Q: What does PBEsol give for Cs$_2$CdAsH (space group P2$_1$/m)?
A: The bulk modulus is 15 GPa.

Task: estimate the PBEsol result for YPd2Au8 (space group C2/m).
Answer: volume 17.2 Å³/atom

Task: estimate the r2SCAN+D3(BJ) result for As$_2$OS$_2$ (space group P1).
Answer: hole mass (harmonic mean over directions) 0.516 m_e

Task: estimate the HSE06 result for the (100) surface plane of Zn$_3$SSe$_2$ (space group I$\bar{4}$m2) (5.9 Å film).
Answer: ionization potential 6.35 eV

Task: estimate the PBEsol result for the (100) surface of BaNbRhAs2 (space group I-4m2) (6.1 Å film).
Answer: work function 3.53 eV

Q: What does HSE06 give for the (110) surface plane of Zr$_3$Ti$_2$Zn (space group P4/mmm) (6.4 Å film) (remark: doubtful: it includes the strain energy of another functional's geometry)?
A: The surface energy is 1.63 J/m2.

Task: estimate the LDA result for ZrPtSSe$_3$ (space group Pm) (remark: doubtful).
Answer: electron effective mass 0.44 m_e

Q: What does PET-MAD-S 1.6 (machine-learned potential) give for Ba$_2$LaAu (space group P4mm)?
A: The shear modulus (Hill average) is 7.74 GPa, the Young's modulus (Hill average) is 20.41 GPa, the elastic constant C11 is 36.97 GPa, the elastic constant C12 is 6.19 GPa, the elastic constant C13 is 13.45 GPa and the elastic constant C33 is 28.78 GPa.

Task: estimate the r²SCAN result for Pd$_7$Au$_2$ (space group C2/m).
Answer: mean distance from Au to its 12 nearest neighbours 2.812 Å

Q: What does PBEsol give for BaRh2In (space group R-3m)?
A: The density of states within about 0.2 eV of the Fermi level is 0.762 states/eV per atom and the mean Fermi velocity is 3.547 10⁵ m/s.

Q: What does r²SCAN give for the $\mathrm{W_{V}}$ defect in Y$_2$VIr$_3$ (space group R$\bar{3}$m) (1 in 4)?
A: The lattice constant a is 5.566 Å, the lattice constant c is 12.00 Å, the mean distance from the doped site to its 6 nearest neighbours is 2.591 Å and the change in volume per atom is 0.918 %.

Q: What does PBEsol give for the (010) surface of Y2RhSi2 (space group C2/m) (8.3 Å film)?
A: The density of states within about 0.2 eV of the Fermi level is 0.777 states/eV per atom.